Computed values

HSE06 gives the W_In-V_Zn associate in InGaZnO4 [P2/m] (Ga and Zn ordered in rows, charge +2, spin 1/2, on the In site with 6 O at a mean 2.19 Å, about C1 symmetry, nucleus: W with 7 O at 1.80 to 2.38 Å, part of the defect, 4.26 Å from the atom with the most spin) (remark: transition-metal guests' couplings missed their lab check; not fully relaxed; the PAW potential made test molecules' isotropic parts too large; the isotropic part lacks core polarization; in a test radical the isotropic part was over 25% off the all-electron value) a principal ¹⁸³W hyperfine value (smallest in size) of -0.02 MHz, a principal ¹⁸³W hyperfine value (middle in size) of -0.06 MHz and a principal ¹⁸³W hyperfine value (largest in size) of -0.18 MHz.

HSE06 predicts that W on Ti's site in rutile TiO2 [P42/mnm] (charge +1, spin 1/2, about D2h symmetry, nucleus: W with 6 O at 1.91 to 1.98 Å, part of the defect and with the most spin) (remark: transition-metal guests' couplings missed their lab check; much of the isotropic part may be the PAW potential's error; the PAW potential made test molecules' isotropic parts too large; the orbital term is left out, and may be large; the isotropic part lacks core polarization; in a test radical the isotropic part was over 25% off the all-electron value) has a principal ¹⁸³W hyperfine value (smallest in size) of -72.8 MHz, a principal ¹⁸³W hyperfine value (middle in size) of -79.4 MHz and a principal ¹⁸³W hyperfine value (largest in size) of -167 MHz.

HSE06 gives W on Si's site in 4H-SiC [P63mc] (4H polytype, charge +1, spin 1/2, on the quasi-cubic site of Si, about Cs symmetry, nucleus: W with 4 C at 1.98 to 2.01 Å, part of the defect and with the most spin) (remark: transition-metal guests' couplings missed their lab check; much of the isotropic part may be the PAW potential's error; the PAW potential made test molecules' isotropic parts too large; the orbital term is left out, and may be large; the isotropic part lacks core polarization; in a test radical the isotropic part was over 25% off the all-electron value) a principal ¹⁸³W hyperfine value (smallest in size) of -42.1 MHz, a principal ¹⁸³W hyperfine value (middle in size) of -107 MHz and a principal ¹⁸³W hyperfine value (largest in size) of -127 MHz.

HSE06 gives W_i in monoclinic HfO2 [P21/c] (charge +3, spin 1/2, about C1 symmetry, nucleus: W with 7 O at 2.03 to 2.28 Å and 1 Hf at 2.52 Å, part of the defect and with the most spin) (remark: transition-metal guests' couplings missed their lab check; much of the isotropic part may be the PAW potential's error; the PAW potential made test molecules' isotropic parts too large; the orbital term is left out, and may be large; the isotropic part lacks core polarization; in a test radical the isotropic part was over 25% off the all-electron value) a principal ¹⁸³W hyperfine value (smallest in size) of 22.5 MHz, a principal ¹⁸³W hyperfine value (middle in size) of -48.1 MHz and a principal ¹⁸³W hyperfine value (largest in size) of -74.0 MHz.

HSE06 predicts that W_Si in diamond cubic Si (charge 0, spin 1, about Td symmetry, nucleus: W with 4 Si at 2.44 to 2.45 Å, part of the defect and with the most spin) (remark: transition-metal guests' couplings missed their lab check; much of the isotropic part may be the PAW potential's error; the PAW potential made test molecules' isotropic parts too large; the orbital term is left out, and may be large; the isotropic part lacks core polarization; in a test radical the isotropic part was over 25% off the all-electron value) has a principal ¹⁸³W hyperfine value (smallest in size) of -37.8 MHz, a principal ¹⁸³W hyperfine value (middle in size) of -37.8 MHz and a principal ¹⁸³W hyperfine value (largest in size) of -37.8 MHz.